Simulation summary

[DFT (PBE)] BF4InTe(110) surface [F-43m, No. 216], 10.9 Å slab (remark: doubtful: the cells may differ in a second way, such as a distortion that only some of them made, so their differences needn't come from the stated change): electron affinity = 7.13 eV